DFT results

| Compound | Symmetry | System | Theory | Calculated band gap [eV] |
|---|---|---|---|---|
| monoclinic SiGeN<sub>2</sub>O | P2<sub>1</sub>, No. 4 | (100) facet, 9.5 Å thin film | r²SCAN | 3.49 |